| Crystal | Symmetry | Method | Valence-band spin splitting [meV] | Spin-splitting parameter α of the valence band [eV Å] | Spin-splitting energy ΔE (CB) [meV] |
|---|---|---|---|---|---|
| PdSrBr4 | I-4m2 | r²SCAN+SOC | 5 | 0.06 | 1 |